| formula | case | functional | remark | r‡(C–C), breaking bond [Å] | magnitude of the imaginary vibrational wavenumber at the saddle point, slab kept rigid [cm^-1] | q_Bader(ads) at the TS [e] | zero-point energy correction to the forward activation energy [eV] |
|---|---|---|---|---|---|---|---|
| the reaction cyclo[CCHCHCHCH]* → CHCHCHCHC* on Si-terminated Mo5Si3(110) | - | rev-vdW-DF2 | - | 1.85 | 345 | -1.59 | -0.09 |
| elementary step CCHC* → CHC* + C* over Rh(211) in the presence of 19.7 preadsorbed O* per nm² | 1.07 nm² cell | rev-vdW-DF2 | the surface itself rearranges; may include a further rebuilding of the surface | 2.37 | 189 | -0.31 | -0.11 |